1. Sr3CaZn2W2O12 (P1, No. 1): RPBE (remark: doubtful: it includes the strain energy of another functional's geometry) Sr2ZnWO6–Ca2ZnWO6 mixing energy (P21/c endmembers as reference) 6.520 meV atom⁻¹